{"compound": "Br2CeGdO2", "space_group": "P4mm", "method": "r2SCAN+rVV10", "E_f [eV per atom]": -3.21}
{"compound": "BrSZr", "space_group": "Pmmn", "method": "r2SCAN+rVV10", "E_f [eV per atom]": -1.76}
{"compound": "CuLaMgPd", "space_group": "R3m", "method": "r2SCAN meta-GGA", "E_f [eV per atom]": -0.46}
{"compound": "AgCl6K2Mn", "space_group": "C2/m", "method": "r2SCAN+U+rVV10", "E_f [eV per atom]": -1.58}
{"compound": "CrFeGeMn", "space_group": "F-43m", "method": "r2SCAN meta-GGA", "E_f [eV per atom]": -0.05}
{"compound": "CaF4Pd", "space_group": "P21/c", "method": "r2SCAN meta-GGA", "E_f [eV per atom]": -2.79}
{"compound": "AlCuLaO5Sr", "space_group": "Pbcm", "method": "r2SCAN meta-GGA", "E_f [eV per atom]": -2.84}
{"compound": "CuH2O7P2", "space_group": "C2/c", "method": "r2SCAN+rVV10", "E_f [eV per atom]": -1.78}
{"compound": "C7H6AuCl3N2", "space_group": "Cc", "method": "r2SCAN+rVV10", "E_f [eV per atom]": -0.13}
{"compound": "IrN2SnSr5", "space_group": "P4/mmm", "method": "r2SCAN+rVV10", "E_f [eV per atom]": -0.75}
{"compound": "BeS4SnTl2", "space_group": "I-4", "method": "r2SCAN+rVV10", "E_f [eV per atom]": -0.62}
{"compound": "C14H8Cl4N2OS", "space_group": "P-1", "method": "r2SCAN+rVV10", "E_f [eV per atom]": -0.11}